DFT results

PBEsol on HSE06 geometries run on GaN (gallium nitride), Mn_Ga–Mg_Ga center, charge 0, spin 3/2, about Cs symmetry, nucleus: Ga with 4 N at 1.93 to 2.01 Å, 3.18 Å from the atom with the most spin finished: C_Q(⁶⁹Ga) = 17.9 MHz, atomic spin population (Voronoi partitioning) = 0.006 electrons